DFT results

When Al3As4K6Na3Sb2 (Ibam) is calculated with r²SCAN+rVV10, the crystallographic density Dx is 3.01 g/cm^3, the signed distance to the hull of all other phases (positive above) is 6 meV per atom and the E_coh is 2.79 eV per atom.
When Sr2YTaO6 (P21/c) is calculated with r²SCAN, the crystallographic density Dx is 6.38 g/cm^3, the signed distance to the hull of all other phases (positive above) is -45 meV per atom and the E_coh is 6.74 eV per atom.